With r²SCAN, we obtain for Heusler Ni2MnSn (space group Fm-3m) an orbital-resolved DOS at EF for Ni 3d (eV⁻¹ per Ni atom) of 0.56, an orbital-resolved DOS at EF for Mn 3d (eV⁻¹ per Mn atom) of 0.27, an orbital-resolved DOS at EF for Sn 5s (eV⁻¹ per Sn atom) of 0.050 and an orbital-resolved DOS at EF for Sn 5p (eV⁻¹ per Sn atom) of 0.37.

Calculations on hexagonal Ba4Nb2O9 (space group P63/m, #176) with GW (G0W0 from r2SCAN) yield a theoretical min. direct gap of 5.66 eV, a renormalisation factor Z at the valence-band maximum of 0.76, a quasiparticle weight at the conduction band minimum of 0.81, a theoretical band gap with SOC of 5.65 eV and a theoretical min. direct gap (incl. SOC) of 5.65 eV.

Calculations on L10 MnIr (space group P4/mmm) with r²SCAN yield a plasma frequency ωp of 5.13 eV, a Fermi velocity vF (rms) of 5.43 ×10⁵ m/s, a figure of merit ρ0λ of 10.6 ×10⁻¹⁶ Ω m², an ωp,min of 4.18 eV, an ωp,max of 5.55 eV and a resistivity × MFP along the best axis of 9.16 ×10⁻¹⁶ Ω m².

Calculations on tetragonal Ti3Sn (space group I4/mmm, #139) with r²SCAN yield a reflectivity for light of wavelength 450 nm of 51 %, a reflectivity for light of wavelength 550 nm of 54 %, a reflectivity for light of wavelength 633 nm of 56 % and a reflectivity for light of wavelength 650 nm of 56 %.

With r²SCAN, we obtain for LaRhZn11 (space group C2/m) a dNN(Rh–Zn) of 2.53 Å, a minimum Zn–Zn interatomic distance of 2.53 Å and a dNN(La–Zn) of 3.20 Å.

With r2SCAN+rVV10, we obtain for orthorhombic CuP4S3Br (space group Cmce, #64) a V/N of 23.2 A^3/atom.

With r²SCAN, we obtain for La2Zn2In (space group P4/mbm) an electron occupation of the 5s subshell per indium atom of 1.3, a barycentre of the filled part of the In 5s band referenced to the Fermi energy of -5.40 eV, an electron occupation of the 5p subshell per indium atom of 2.7 and a barycentre of the filled part of the In 5p band referenced to the Fermi energy of -1.63 eV.

With r²SCAN, we obtain for orthorhombic YSc2As (space group Cmcm, #63) an elastic constant C44 of 38.0 GPa, an elastic constant C55 of 61.7 GPa and an elastic constant C66 of 56.4 GPa.